Relaxed structures from a DFT study of Nb on Si's site at the perfect 60° dislocation in Si (Fd-3m)

They can include metastable forms and reference structures, such as a clean host or a free molecule. Learned potentials proposed many of the starting structures, and made any amorphous part.

The defect in the dipole's cell (NbSi575, net moment 1 μB), relaxed in r2SCAN:
576
Lattice="18.2425 -18.9558 -1.0481 21.6862 18.9558 0.6063 0 0 15.3992" pbc="T T T"
Si 23.995 -0.368 -0.245
Si 22.135 -3.536 -0.05
Si 17.634 -2.762 -0.069
Si 24.353 -2.718 -0.054
Si 19.813 -16.197 0.015
Si 22.102 -15.399 0.025
Si 20.062 -6.712 0.043
Si 22.277 -5.906 0.037
Si 15.485 -3.601 0.003
Si 15.456 -15.432 0.069
Si 15.623 -13.083 0.137
Si 22.27 -13.03 0.071
Si 24.546 -12.266 0.109
Si 17.832 -12.248 0.089
Si 17.889 -9.888 0.105
Si 24.596 -9.869 0.102
Si 20.103 -9.077 0.078
Si 13.501 -6.84 0.145
Si 26.84 -6.637 0.103
Si 15.643 -5.955 0.084
Si 11.303 -3.183 0.142
Si 13.534 -9.16 0.177
Si 26.854 -9.069 0.157
Si 29.111 -5.801 0.174
Si 29.188 -3.368 0.184
Si 11.336 -9.895 0.344
Si 10.897 -0.935 0.33
Si 31.624 -2.624 0.412
Si 9.131 -6.149 0.481
Si 38.788 -0.421 0.523
Si 32.228 -0.3 0.524
Si 6.917 -6.792 0.601
Si 9.148 -3.862 0.587
Si 34.509 0.393 0.555
Si 34.92 2.73 0.737
Si 4.993 -2.745 0.758
Si 30.781 3.831 0.939
Si 33.012 6.752 0.889
Si 5.434 -0.41 0.973
Si 7.71 0.309 1.04
Si 1.139 0.416 0.979
Si 30.796 6.12 1.013
Si 8.398 2.619 1.133
Si 28.601 9.856 1.135
Si 28.636 3.116 1.316
Si 10.841 3.287 1.337
Si 10.84 5.742 1.291
Si 26.451 6.792 1.298
Si 13.091 9.057 1.311
Si 26.405 9.117 1.287
Si 24.304 13.073 1.349
Si 17.678 5.91 1.425
Si 24.295 5.95 1.379
Si 13.094 6.63 1.354
Si 19.888 6.71 1.42
Si 19.838 9.073 1.397
Si 15.346 9.859 1.374
Si 22.047 9.883 1.371
Si 22.098 12.242 1.397
Si 15.397 12.253 1.379
Si 17.669 13.021 1.418
Si 24.459 15.424 1.422
Si 29.209 0.914 1.471
Si 15.626 2.722 1.486
Si 22.315 2.747 1.519
Si 17.833 3.544 1.501
Si 24.45 3.603 1.459
Si 17.837 15.389 1.474
Si 20.12 16.192 1.483
Si 13.984 -0.46 1.669
Si 20.598 -0.404 1.691
Si 16.123 0.386 1.652
Si 22.796 0.411 1.669
Si 27.24 -0.262 1.767
Si 18.743 -15.397 1.95
Si 18.773 -3.561 1.87
Si 25.566 -3.484 1.907
Si 14.382 -2.811 1.922
Si 20.96 -2.753 1.852
Si 16.503 -16.235 1.975
Si 18.921 -13.037 2.004
Si 21.163 -12.234 1.996
Si 21.221 -9.865 2.002
Si 16.8 -9.092 2.037
Si 23.461 -9.073 2.016
Si 16.747 -6.74 2.009
Si 23.43 -6.69 1.975
Si 18.933 -5.922 1.961
Si 25.668 -5.872 2.012
Si 12.37 -3.91 2.046
Si 27.818 -2.612 1.993
Si 14.582 -12.254 2.076
Si 14.616 -9.919 2.099
Si 27.975 -9.918 2.105
Si 30.244 -6.625 2.143
Si 12.439 -6.193 2.123
Si 10.237 -9.168 2.307
Si 32.535 -5.893 2.261
Si 32.683 -3.512 2.334
Si 10.233 -6.868 2.367
Si 35.014 -2.766 2.373
Si 31.312 0.713 2.447
Si 5.869 -5.966 2.55
Si 8.129 -2.954 2.547
Si 35.51 -0.433 2.472
Si 37.773 0.381 2.475
Si 5.942 -3.638 2.65
Si 33.984 3.631 2.697
Si 10.85 -0.901 2.776
Si 31.789 2.971 2.808
Si 34.065 5.956 2.787
Si 2.184 -0.392 2.905
Si 4.474 0.407 2.941
Si 8.571 -0.671 2.96
Si 4.947 2.745 2.998
Si 29.711 6.829 2.983
Si 29.697 9.131 3.039
Si 7.295 3.466 3.06
Si 7.417 5.858 3.091
Si 27.543 6.051 3.224
Si 9.707 6.599 3.192
Si 11.966 9.896 3.219
Si 25.314 9.928 3.207
Si 12.149 2.621 3.317
Si 27.641 3.728 3.331
Si 14.285 5.873 3.299
Si 21.01 5.916 3.347
Si 16.519 6.688 3.336
Si 23.19 6.738 3.303
Si 16.484 9.068 3.307
Si 23.137 9.09 3.287
Si 18.721 9.86 3.322
Si 18.776 12.228 3.34
Si 25.349 12.258 3.252
Si 21.014 13.036 3.331
Si 18.996 2.746 3.445
Si 25.558 2.803 3.388
Si 14.396 3.49 3.374
Si 21.176 3.556 3.424
Si 21.191 15.395 3.396
Si 23.433 16.227 3.375
Si 12.697 0.302 3.497
Si 17.248 -0.422 3.611
Si 19.418 0.402 3.591
Si 23.935 -0.39 3.654
Si 26.098 0.491 3.682
Si 15.498 -3.601 3.847
Si 22.126 -3.55 3.798
Si 17.646 -2.766 3.785
Si 24.345 -2.735 3.811
Si 19.81 -16.193 3.867
Si 15.471 -15.43 3.921
Si 22.096 -15.393 3.874
Si 22.266 -13.026 3.92
Si 17.84 -12.249 3.941
Si 20.104 -9.081 3.928
Si 20.057 -6.716 3.891
Si 15.647 -5.956 3.939
Si 22.272 -5.917 3.888
Si 11.226 -3.002 3.855
Si 15.63 -13.075 3.983
Si 24.542 -12.264 3.956
Si 17.891 -9.888 3.956
Si 24.593 -9.87 3.951
Si 26.851 -9.072 4.009
Si 13.518 -6.872 4.05
Si 26.849 -6.644 3.961
Si 29.101 -5.755 4.029
Si 29.118 -3.297 3.992
Si 13.546 -9.182 4.057
Si 11.34 -9.903 4.202
Si 31.543 -2.643 4.228
Si 9.14 -6.099 4.32
Si 32.15 -0.323 4.343
Si 6.925 -6.755 4.447
Si 9.141 -3.801 4.412
Si 38.805 -0.428 4.389
Si 34.458 0.405 4.386
Si 5.018 -2.749 4.624
Si 34.934 2.738 4.591
Si 33.016 6.745 4.747
Si 1.131 0.42 4.83
Si 30.809 3.794 4.798
Si 5.531 -0.422 4.864
Si 30.8 6.091 4.872
Si 7.878 0.287 4.977
Si 8.429 2.624 4.994
Si 28.6 9.893 4.986
Si 10.846 5.746 5.146
Si 26.419 6.865 5.11
Si 26.392 9.175 5.116
Si 10.856 3.295 5.196
Si 24.293 5.948 5.22
Si 13.098 6.631 5.206
Si 13.092 9.057 5.165
Si 19.836 9.073 5.246
Si 15.35 9.851 5.229
Si 22.044 9.891 5.216
Si 15.403 12.24 5.239
Si 22.097 12.249 5.246
Si 24.309 13.071 5.2
Si 15.611 2.721 5.33
Si 28.715 2.982 5.283
Si 17.823 3.538 5.347
Si 24.444 3.59 5.299
Si 17.672 5.906 5.273
Si 19.883 6.707 5.267
Si 17.673 13.011 5.273
Si 17.85 15.375 5.337
Si 24.473 15.424 5.282
Si 20.126 16.186 5.338
Si 22.299 2.754 5.36
Si 13.857 -0.504 5.49
Si 20.559 -0.413 5.538
Si 16.027 0.374 5.482
Si 22.72 0.413 5.524
Si 18.771 -3.571 5.724
Si 20.955 -2.759 5.703
Si 27.266 -0.32 5.668
Si 16.504 -16.232 5.834
Si 18.745 -15.401 5.808
Si 23.421 -6.703 5.829
Si 18.935 -5.929 5.813
Si 12.298 -3.74 5.809
Si 25.551 -3.505 5.777
Si 14.385 -2.813 5.759
Si 18.92 -13.04 5.86
Si 14.591 -12.276 5.933
Si 21.161 -12.24 5.851
Si 21.216 -9.871 5.856
Si 16.802 -9.096 5.889
Si 23.456 -9.083 5.869
Si 16.751 -6.741 5.861
Si 12.392 -6.065 5.939
Si 25.657 -5.888 5.865
Si 27.799 -2.638 5.859
Si 14.63 -9.95 5.96
Si 27.975 -9.917 5.955
Si 30.235 -6.613 5.986
Si 10.241 -9.145 6.15
Si 32.527 -5.881 6.104
Si 10.225 -6.843 6.208
Si 32.654 -3.495 6.158
Si 34.998 -2.762 6.213
Si 35.485 -0.427 6.306
Si 37.761 0.384 6.319
Si 31.379 0.657 6.304
Si 5.886 -5.957 6.41
Si 8.192 -2.952 6.422
Si 29.096 0.898 6.399
Si 5.987 -3.627 6.516
Si 33.997 3.625 6.558
Si 34.07 5.951 6.643
Si 2.16 -0.391 6.745
Si 31.809 2.946 6.667
Si 4.433 0.417 6.755
Si 4.942 2.749 6.841
Si 29.705 6.853 6.819
Si 8.774 -0.727 6.918
Si 7.293 3.479 6.901
Si 7.414 5.867 6.936
Si 29.701 9.152 6.879
Si 27.496 6.184 7.033
Si 9.706 6.604 7.042
Si 27.569 3.901 7.082
Si 23.182 6.752 7.137
Si 23.135 9.102 7.13
Si 11.965 9.905 7.068
Si 25.317 9.934 7.065
Si 25.36 12.265 7.107
Si 12.154 2.589 7.176
Si 25.555 2.806 7.22
Si 14.395 3.478 7.229
Si 14.285 5.863 7.151
Si 21.006 5.919 7.195
Si 16.519 6.681 7.19
Si 16.484 9.061 7.161
Si 18.721 9.855 7.175
Si 18.775 12.223 7.195
Si 21.012 13.031 7.185
Si 23.421 16.225 7.221
Si 18.986 2.746 7.291
Si 21.164 3.558 7.269
Si 21.185 15.39 7.253
Si 17.229 -0.421 7.435
Si 12.763 0.275 7.421
Si 19.404 0.401 7.437
Si 23.825 -0.397 7.492
Si 25.958 0.453 7.477
Si 17.632 -2.763 7.628
Si 19.81 -16.2 7.725
Si 22.099 -15.402 7.73
Si 20.051 -6.723 7.746
Si 22.263 -5.924 7.74
Si 15.483 -3.6 7.702
Si 22.112 -3.558 7.652
Si 24.32 -2.734 7.663
Si 15.466 -15.438 7.785
Si 15.625 -13.086 7.846
Si 22.267 -13.034 7.775
Si 17.832 -12.253 7.795
Si 24.543 -12.271 7.811
Si 17.886 -9.893 7.809
Si 24.593 -9.875 7.805
Si 20.098 -9.086 7.781
Si 13.503 -6.836 7.846
Si 26.847 -6.649 7.813
Si 15.645 -5.953 7.785
Si 11.305 -3.182 7.843
Si 13.539 -9.154 7.878
Si 26.85 -9.075 7.861
Si 29.099 -5.759 7.886
Si 29.1 -3.303 7.851
Si 11.339 -9.884 8.047
Si 10.9 -0.932 8.028
Si 31.54 -2.644 8.075
Si 9.132 -6.145 8.185
Si 32.207 -0.337 8.223
Si 6.918 -6.785 8.307
Si 9.149 -3.859 8.289
Si 38.779 -0.422 8.253
Si 34.484 0.389 8.258
Si 4.995 -2.746 8.459
Si 34.931 2.724 8.454
Si 30.783 3.843 8.619
Si 33.018 6.766 8.59
Si 5.436 -0.41 8.674
Si 7.712 0.308 8.739
Si 1.134 0.413 8.695
Si 30.802 6.128 8.707
Si 8.398 2.619 8.832
Si 28.598 9.864 8.844
Si 29.034 0.942 8.851
Si 28.611 3.193 8.997
Si 10.842 3.286 9.037
Si 10.841 5.74 8.99
Si 26.407 6.862 8.984
Si 13.092 9.053 9.008
Si 26.385 9.169 8.983
Si 24.409 3.631 9.098
Si 17.678 5.908 9.126
Si 24.271 5.974 9.057
Si 13.096 6.628 9.052
Si 19.888 6.709 9.12
Si 19.839 9.072 9.098
Si 15.347 9.857 9.077
Si 22.047 9.883 9.07
Si 22.099 12.241 9.097
Si 15.396 12.252 9.086
Si 17.669 13.019 9.123
Si 24.305 13.07 9.05
Si 24.461 15.421 9.124
Si 15.626 2.721 9.187
Si 22.285 2.755 9.205
Si 17.833 3.543 9.203
Si 17.832 15.388 9.188
Si 20.116 16.19 9.191
Si 13.986 -0.461 9.371
Si 20.55 -0.407 9.411
Si 27.173 -0.27 9.43
Si 16.126 0.385 9.356
Si 22.726 0.418 9.411
Si 18.758 -3.569 9.57
Si 25.548 -3.491 9.622
Si 14.383 -2.812 9.624
Si 20.94 -2.756 9.551
Si 16.491 -16.241 9.696
Si 18.735 -15.402 9.661
Si 18.916 -13.042 9.711
Si 21.158 -12.239 9.7
Si 21.216 -9.87 9.706
Si 16.788 -9.104 9.74
Si 23.455 -9.079 9.719
Si 16.738 -6.75 9.712
Si 23.423 -6.698 9.677
Si 18.924 -5.929 9.663
Si 25.657 -5.879 9.71
Si 12.37 -3.911 9.747
Si 27.781 -2.591 9.707
Si 14.557 -12.273 9.779
Si 14.603 -9.936 9.801
Si 27.976 -9.924 9.804
Si 30.24 -6.635 9.826
Si 12.438 -6.194 9.824
Si 10.236 -9.168 10.01
Si 32.522 -5.879 9.957
Si 32.631 -3.489 10.018
Si 31.119 0.679 10.039
Si 10.234 -6.867 10.071
Si 34.975 -2.761 10.07
Si 8.13 -2.952 10.249
Si 35.431 -0.424 10.208
Si 37.723 0.38 10.193
Si 5.869 -5.964 10.254
Si 5.943 -3.637 10.352
Si 33.925 3.595 10.395
Si 10.852 -0.9 10.475
Si 31.721 2.9 10.48
Si 34.036 5.924 10.486
Si 2.19 -0.396 10.611
Si 4.479 0.406 10.643
Si 8.574 -0.67 10.66
Si 4.949 2.743 10.699
Si 29.708 6.821 10.681
Si 29.701 9.125 10.743
Si 7.297 3.464 10.761
Si 7.418 5.856 10.791
Si 27.51 6.139 10.891
Si 9.708 6.596 10.892
Si 11.967 9.892 10.913
Si 25.31 9.935 10.924
Si 12.151 2.621 11.018
Si 25.495 2.871 11.016
Si 27.56 3.844 10.963
Si 14.288 5.872 10.999
Si 16.522 6.688 11.039
Si 23.186 6.739 11.003
Si 16.485 9.067 11.009
Si 23.135 9.091 10.988
Si 18.723 9.858 11.024
Si 18.778 12.226 11.042
Si 25.348 12.262 10.961
Si 21.017 13.031 11.034
Si 18.996 2.746 11.15
Si 14.399 3.49 11.076
Si 21.176 3.56 11.128
Si 21.006 5.919 11.051
Si 21.193 15.391 11.1
Si 23.436 16.222 11.078
Si 12.698 0.303 11.198
Si 17.237 -0.427 11.325
Si 19.405 0.4 11.316
Si 26.08 0.601 11.319
Si 23.947 -0.357 11.365
Si 15.491 -3.613 11.55
Si 22.111 -3.54 11.495
Si 17.639 -2.773 11.489
Si 24.319 -2.711 11.497
Si 19.813 -16.196 11.568
Si 15.422 -15.442 11.626
Si 22.097 -15.394 11.575
Si 22.267 -13.028 11.621
Si 17.823 -12.257 11.643
Si 20.098 -9.083 11.629
Si 20.056 -6.716 11.592
Si 15.633 -5.973 11.642
Si 22.27 -5.91 11.587
Si 11.227 -3.001 11.556
Si 15.608 -13.088 11.685
Si 24.541 -12.266 11.656
Si 17.883 -9.895 11.657
Si 24.592 -9.873 11.651
Si 26.848 -9.078 11.707
Si 26.845 -6.654 11.653
Si 29.094 -5.785 11.713
Si 29.097 -3.345 11.684
Si 13.515 -9.217 11.758
Si 13.503 -6.899 11.751
Si 11.306 -9.961 11.9
Si 31.485 -2.627 11.921
Si 9.14 -6.099 12.022
Si 6.926 -6.758 12.148
Si 9.141 -3.8 12.113
Si 38.795 -0.428 12.084
Si 31.877 -0.265 12.098
Si 34.286 0.409 12.099
Si 5.019 -2.748 12.325
Si 34.868 2.718 12.3
Si 32.949 6.67 12.443
Si 1.126 0.419 12.527
Si 30.661 3.612 12.481
Si 5.538 -0.423 12.563
Si 30.731 5.953 12.559
Si 7.883 0.287 12.677
Si 8.432 2.624 12.694
Si 28.602 9.889 12.687
Si 28.49 2.829 12.825
Si 10.848 5.745 12.845
Si 26.425 6.859 12.832
Si 26.395 9.17 12.831
Si 10.858 3.295 12.896
Si 24.292 5.957 12.924
Si 13.1 6.631 12.905
Si 13.094 9.055 12.859
Si 19.838 9.071 12.949
Si 15.348 9.858 12.926
Si 22.048 9.883 12.923
Si 22.1 12.242 12.949
Si 15.398 12.251 12.932
Si 24.311 13.066 12.911
Si 15.615 2.721 13.034
Si 24.452 3.607 12.992
Si 17.675 5.905 12.977
Si 19.887 6.706 12.974
Si 17.671 13.016 12.969
Si 17.836 15.381 13.026
Si 24.476 15.42 12.986
Si 20.117 16.186 13.033
Si 27.663 0.561 13.127
Si 22.311 2.763 13.066
Si 17.829 3.538 13.054
Si 13.852 -0.507 13.193
Si 16.02 0.373 13.19
Si 22.755 0.425 13.242
Si 20.585 -0.407 13.253
Si 18.77 -3.572 13.426
Si 25.554 -3.454 13.435
Si 20.954 -2.756 13.407
Si 16.493 -16.232 13.523
Si 18.739 -15.399 13.501
Si 21.162 -12.234 13.548
Si 23.434 -6.682 13.525
Si 18.93 -5.933 13.513
Si 25.673 -5.854 13.547
Si 12.296 -3.745 13.509
Si 14.383 -2.817 13.461
Si 27.806 -2.606 13.508
Si 18.919 -13.038 13.555
Si 14.541 -12.315 13.63
Si 21.221 -9.863 13.554
Si 16.783 -9.113 13.588
Si 23.463 -9.069 13.567
Si 16.744 -6.753 13.561
Si 12.388 -6.072 13.638
Si 14.606 -9.981 13.658
Si 27.977 -9.917 13.652
Si 30.245 -6.624 13.664
Si 10.236 -9.159 13.845
Si 32.528 -5.868 13.799
Si 32.644 -3.474 13.839
Si 10.223 -6.854 13.905
Si 34.989 -2.754 13.904
Si 35.44 -0.413 13.972
Si 37.734 0.386 14.001
Si 5.886 -5.958 14.109
Si 8.191 -2.952 14.122
Si 5.987 -3.628 14.216
Si 30.934 0.534 14.171
Si 33.856 3.536 14.258
Si 34.01 5.878 14.339
Si 2.166 -0.391 14.436
Si 31.635 2.799 14.389
Si 4.437 0.417 14.451
Si 4.947 2.749 14.539
Si 29.714 6.824 14.506
Si 8.772 -0.728 14.618
Si 7.296 3.48 14.6
Si 7.416 5.867 14.636
Si 29.702 9.129 14.572
Si 27.531 6.108 14.728
Si 9.707 6.604 14.741
Si 27.612 3.809 14.762
Si 23.142 9.092 14.839
Si 11.968 9.898 14.765
Si 25.326 9.918 14.782
Si 25.364 12.254 14.816
Si 12.153 2.589 14.876
Si 25.558 2.841 14.942
Si 14.394 3.479 14.929
Si 14.284 5.865 14.852
Si 21.015 5.917 14.902
Si 16.518 6.684 14.889
Si 23.196 6.74 14.855
Si 16.482 9.064 14.858
Si 18.719 9.856 14.873
Si 18.774 12.224 14.89
Si 21.011 13.029 14.883
Si 21.184 15.389 14.945
Si 23.42 16.227 14.918
Nb 28.778 -0.802 14.985
Si 19.002 2.747 14.998
Si 21.185 3.557 14.981
Si 17.235 -0.42 15.137
Si 12.757 0.275 15.121
Si 19.414 0.401 15.139
Si 26.16 0.537 15.114
